DFT results

| compound | space group | theory | ΔH$_{f}$ [eV per atom] |
|---|---|---|---|
| orthorhombic Ga$_{5}$Zr$_{3}$ | No. 47 | r²SCAN | -0.6 |